When PbSbO(PO4) (P-1) is calculated with r2SCAN meta-GGA, the number of electrons in occupied 6s states per Pb atom is 1.9, the barycentre of the filled part of the Pb 6s band referenced to the valence band edge Ev is -5.66 eV, the number of electrons in occupied 6p states per Pb atom is 0.8, the barycentre of the filled part of the Pb 6p band referenced to the valence band edge Ev is -4.02 eV, the number of electrons in occupied 5s states per Sb atom is 1.6 and the barycentre of the filled part of the Sb 5s band referenced to the valence band edge Ev is -6.12 eV.
When monoclinic C₃H₄N₄Na₂O₇ (C2/c, #15) is calculated with r2SCAN+rVV10, the number of electrons in occupied 2p states per C atom is 2.1, the barycentre of the filled part of the C 2p band referenced to the valence band edge Ev is -4.92 eV, the number of electrons in occupied 2p states per O atom is 4.7, the barycentre of the filled part of the O 2p band referenced to the valence band edge Ev is -3.82 eV, the number of electrons in occupied 2p states per N atom is 2.6 and the barycentre of the filled part of the N 2p band referenced to the valence band edge Ev is -5.80 eV.